WC gives HfO2 (hafnium oxide) in Pca21, no. 29 (ε_biax = +2.4% in the (010) plane, all other strains zero) an electron effective mass m* of 1.84 m0.
GLLB-SC gives NaLiSe in F-43m, no. 216 (-2.25% (001) biaxial strain) an electron effective mass m* of 0.31 m0.
DFT-PBE predicts that Tl2ZnZrS4 in C2/m, no. 12 (remark: doubtful) has an electron effective mass m* of 0.71 m0.
DFT-PBE gives ordered In0.4Ga0.6P in R3m, no. 160 an electron effective mass m* of 0.11 m0.
DFT-PBEsol predicts that Cd4Zn2S3Se3 in P3m1, no. 156 (strained +3% in shear between [11-20] and [0001]) has an electron effective mass m* of 0.09 m0.
DFT (LDA) gives La2ScAlO6 in P-6m2, no. 187 an electron effective mass m* of 0.98 m0.
PW91 gives InGa2Al3N6 in Cm an electron effective mass m* of 0.21 m0.
DFT-PBEsol predicts that Sr2GeMnO6 in P-3m1 (remark: not the ground state; doubtful) has an electron effective mass m* of 1.74 m0.
DFT (LDA) predicts that an atomically thin sheet of PbTiBr6 (uniaxial strain εxx = +0.8%, x ∥ shortest lattice vector) (remark: doubtful) has an electron effective mass m* of 2.30 m0.
DFT-PBEsol gives Sc3YB2N6 in Cm (-3% biaxial strain in the (100) plane, other dimensions held) an electron effective mass m* of 1.02 m0.
DFT-PBEsol gives Ge2SiN4 in Cc, no. 9 (ε_biax = +3% in the (100) plane, all other strains zero) an electron effective mass m* of 0.26 m0.
DFT-PBE predicts that CsLiNiF6 in F-43m has an electron effective mass m* of 3.78 m0.
GLLB-SC gives ordered Cd0.5Zn0.5Te in P3m1, no. 156 (-0.8% uniaxial strain parallel to [1-100]) an electron effective mass m* of 0.10 m0.
DFT-PBE gives ordered Hf0.5Ti0.5O2 in P2/c, no. 13 ([001] axis strained by +1%, remaining dimensions unchanged) (remark: doubtful: the differences between the cells may be largely numerical noise or rounding) an electron effective mass m* of 3.24 m0.
r2SCAN+rVV10 gives PbZnSiSe4 in I-4 an electron effective mass m* of 0.57 m0.
DFT-PBEsol predicts that CsLiZnF4 in P4/mmm, no. 123 (under an applied pressure of 6 GPa) has an electron effective mass m* of 0.53 m0.
DFT-PBE predicts that LuYSc2O6 in P4/mmm, no. 123 (lattice fixed to that of LuYAl2O6) has an electron effective mass m* of 0.45 m0.
DFT-PBE gives AsGa4AlN6 in P3m1, no. 156 (remark: doubtful: the gap is so narrow that the bands may be inverted) an electron effective mass m* of 1.10 m0.
PBE+D3(BJ) gives ordered Hf0.5Ti0.5I4 in P2, no. 3 (-1% uniaxial strain parallel to [100]) (remark: doubtful) an electron effective mass m* of 2.21 m0.
DFT-r2SCAN gives YAlN2 in R-3m an electron effective mass m* of 0.34 m0.
rSCAN predicts that Sr2ZrPbO6 in P4/mmm, no. 123 has an electron effective mass m* of 0.31 m0.
GFN1-xTB (tight binding) gives 24R-silicon carbide (+3% (0001) biaxial strain) an electron effective mass m* of 0.60 m0. When unstrained SiC (α, wurtzite, P63mc) is measured, the electron mass is 0.6 m_e.
DFT (LDA) gives MgCdZn2O4 in Pm an electron effective mass m* of 0.17 m0.
DFT (LDA) gives AgLiTe in Pnma, no. 62 an electron effective mass m* of 0.30 m0.
rVV10 gives ordered W0.25Mo0.75O3 in Pm, no. 6 an electron effective mass m* of 0.96 m0.
PBE+D3(BJ) predicts that ordered MoS0.25Se1.75 in Pm, no. 6 (-1.2% uniaxial strain parallel to [100]) (remark: doubtful) has an electron effective mass m* of 0.51 m0.
DFT (LDA) gives ordered In0.5Al0.5P0.25As0.75 in R3m, no. 160 (lattice fixed to that of In2Ga2PAs3) an electron effective mass m* of 0.06 m0.
DFT (LDA) gives an atomically thin sheet of InCl (indium(I) chloride) an electron effective mass m* of 0.33 m0.
DFT-PBE predicts that Ga2AlSbAs2 in Imm2, no. 44 (remark: doubtful: the gap is so narrow that the bands may be inverted) has an electron effective mass m* of 0.02 m0.
DFT-PBE predicts that ordered SrHf0.5Ti0.5O3 in Pmm2, no. 25 (-1.5% (001) biaxial strain) has an electron effective mass m* of 1.75 m0.
DFT (LDA) predicts that Ba3In2O6 in I4/mmm, no. 139 has an electron effective mass m* of 0.31 m0.
GFN1-xTB (tight binding) gives ordered WSe1.75Te0.25 in P3m1, no. 156 (+3% (0001) biaxial strain) (remark: doubtful) an electron effective mass m* of 0.74 m0.